Computed values

Calculations on C12H26Cl2N6O12Pd in P-1 with r²SCAN+rVV10 yield a dNN(N–H) of 1.02 Å, a dNN(H–C) of 1.09 Å, a dNN(N–O) of 1.22 Å, a dNN(O–Cl) of 1.44 Å, a dNN(C–C) of 1.51 Å and a dNN(N–Pd) of 2.04 Å.
Calculations on C13H9Cu2N3O4 in Pc with r²SCAN+rVV10 yield a dNN(C–H) of 1.08 Å, a dNN(O–H) of 1.10 Å, a dNN(C–N) of 1.17 Å, a dNN(C–O) of 1.23 Å, a dNN(C–C) of 1.38 Å and a dNN(Cu–C) of 1.80 Å.
Calculations on triclinic Sm3CBr5 in P-1, no. 2 with r²SCAN+rVV10 yield a dNN(C–C) of 1.41 Å, a dNN(Sm–C) of 2.25 Å and a dNN(Sm–Br) of 2.82 Å.
With r²SCAN+rVV10, we obtain for γ-GeTe a dNN(Ge–Te) of 2.85 Å.
With r2SCAN, we obtain for K3Fe(CN)6 in P21/c a dNN(C–N) of 1.16 Å, a dNN(Fe–C) of 1.91 Å and a dNN(K–N) of 2.77 Å.
Calculations on LaMnGe3 in I4mm with r2SCAN yield a dNN(Mn–Ge) of 2.40 Å and a dNN(La–Ge) of 3.25 Å.
With r2SCAN, we obtain for triclinic Rb5Pu2O8(O2)2 in P-1, no. 2 a dNN(O–O) of 1.32 Å, a dNN(Pu–O) of 1.86 Å and a dNN(Rb–O) of 2.75 Å.
With r2SCAN, we obtain for monoclinic KCoMnS3 (potassium cobalt manganese sulfide) in P2_1/m, no. 11 a dNN(Co–S) of 2.24 Å, a dNN(Mn–S) of 2.38 Å and a dNN(K–S) of 3.13 Å.
Calculations on cubic YScAg2 intermetallic in Fm-3m, no. 225 with r2SCAN yield a dNN(Sc–Ag) of 3.05 Å and a dNN(Y–Ag) of 3.05 Å.
With r2SCAN, we obtain for Sc8Ag2Zn in C2/m a dNN(Sc–Ag) of 2.69 Å and a dNN(Sc–Zn) of 2.79 Å.
Calculations on Ca3Ni2Ga9 in Immm with r2SCAN yield a dNN(Ni–Ga) of 2.48 Å, a dNN(Ga–Ga) of 2.55 Å, a dNN(Ca–Ni) of 3.06 Å and a dNN(Ca–Ga) of 3.07 Å.
Calculations on orthorhombic TiV5Ru6 intermetallic in Immm, no. 71 with r2SCAN yield a dNN(Ti–Ru) of 2.58 Å and a dNN(V–Ru) of 2.58 Å.
Calculations on tetragonal InAl5 intermetallic in P4/mmm, no. 123 with r2SCAN yield a dNN(Al–Al) of 2.81 Å and a dNN(In–In) of 2.93 Å.
Calculations on tetragonal YV2Ga4 intermetallic in I4/mmm, no. 139 with r2SCAN yield a dNN(Ga–Ga) of 2.59 Å, a dNN(V–V) of 2.66 Å and a dNN(Y–Ga) of 2.85 Å.
With r2SCAN, we obtain for CsLi6NbO6 in R-3m a dNN(Li–O) of 1.95 Å, a dNN(Nb–O) of 2.02 Å and a dNN(Cs–Li) of 3.00 Å.
With r2SCAN, we obtain for Ni2IrSb in P4/mmm a dNN(Ni–Ir) of 2.67 Å and a dNN(Ni–Sb) of 2.67 Å.
With r²SCAN+rVV10, we obtain for triclinic C16H15N2O3P in P-1, no. 2 a dNN(H–O) of 1.02 Å, a dNN(C–H) of 1.08 Å, a dNN(H–N) of 1.08 Å, a dNN(C–N) of 1.33 Å, a dNN(C–C) of 1.38 Å and a dNN(P–O) of 1.51 Å.
With r2SCAN, we obtain for tetragonal YRuSn3 intermetallic in I4mm, no. 107 a dNN(Ru–Sn) of 2.49 Å and a dNN(Y–Sn) of 3.38 Å.
With r2SCAN, we obtain for monoclinic CsLi2(OH)3 in P2_1/m, no. 11 a dNN(O–H) of 0.96 Å, a dNN(Li–O) of 1.93 Å and a dNN(Cs–O) of 3.03 Å.
With r2SCAN, we obtain for Nb2WMo8 in C2/m a dNN(Mo–Mo) of 2.70 Å, a dNN(W–Mo) of 2.72 Å and a dNN(Nb–Mo) of 2.74 Å.
With r²SCAN+U, we obtain for cubic Cu5FeO8 (copper iron oxide) in F-43m, no. 216 a dNN(Fe–O) of 1.89 Å and a dNN(Cu–O) of 1.95 Å.
With r²SCAN+rVV10, we obtain for C16H14MnN3O4 in P-1 a dNN(N–H) of 1.04 Å, a dNN(H–C) of 1.08 Å, a dNN(C–O) of 1.15 Å, a dNN(N–C) of 1.29 Å, a dNN(C–C) of 1.37 Å and a dNN(Mn–C) of 1.77 Å.
Calculations on orthorhombic HfTi2Al intermetallic in Cmcm, no. 63 with r2SCAN yield a dNN(Ti–Ti) of 2.77 Å, a dNN(Ti–Al) of 2.88 Å and a dNN(Hf–Al) of 2.92 Å.
With r2SCAN, we obtain for rhombohedral Mg4PdZn2 intermetallic in R-3m, no. 166 a dNN(Mg–Zn) of 2.69 Å and a dNN(Mg–Pd) of 2.76 Å.
Calculations on hexagonal Co7Rh intermetallic in P-6m2, no. 187 with r2SCAN yield a dNN(Co–Co) of 2.45 Å and a dNN(Co–Rh) of 2.52 Å.
With r²SCAN+rVV10, we obtain for triclinic Sb2S6O21 in P-1, no. 2 a dNN(S–O) of 1.41 Å and a dNN(Sb–O) of 2.05 Å.
With r²SCAN+U, we obtain for orthorhombic Ca2FeO4 (calcium iron oxide) in Pbam, no. 55 a dNN(Fe–O) of 1.82 Å and a dNN(Ca–O) of 2.32 Å.
With r²SCAN+U, we obtain for trigonal Ba3ScPu2O9 (barium scandium plutonium oxide) in P3m1, no. 156 a dNN(Sc–O) of 2.08 Å, a dNN(Pu–O) of 2.12 Å and a dNN(Ba–O) of 2.96 Å.
Calculations on bartelkeite (PbFeGe3O7(OH)2·H2O) with r²SCAN+U yield a dNN(O–H) of 0.98 Å, a dNN(Ge–O) of 1.74 Å, a dNN(Fe–O) of 2.05 Å and a dNN(Pb–O) of 2.50 Å.
Calculations on tetragonal Ni5InTe (nickel indium telluride) in P4/mmm, no. 123 with r2SCAN yield a dNN(Ni–Te) of 2.52 Å, a dNN(Ni–In) of 2.61 Å and a dNN(Ni–Ni) of 2.61 Å.
With r2SCAN, we obtain for TlBrO4 in Pnma a dNN(Br–O) of 1.62 Å and a dNN(Tl–O) of 2.94 Å.
With r2SCAN, we obtain for monoclinic Sc2Zr intermetallic in C2/m, no. 12 a dNN(Zr–Zr) of 3.10 Å, a dNN(Sc–Sc) of 3.11 Å and a dNN(Sc–Zr) of 3.14 Å.